Computed values

CaLa3Zn3 (Cmmm) by r²SCAN → imaginary part of the interband dielectric function at 0.5 eV 81, imaginary part of the interband dielectric function at 0.75 eV 61, imaginary part of the interband dielectric function at 1 eV 38, imaginary part of the interband dielectric function at 1.25 eV 31, imaginary part of the interband dielectric function at 1.5 eV 28, imaginary part of the interband dielectric function at 2 eV 20
HfAu6Al (C2/m) by r²SCAN → imaginary part of the interband dielectric function at 3 eV 14, imaginary part of the interband dielectric function at 5 eV 6.8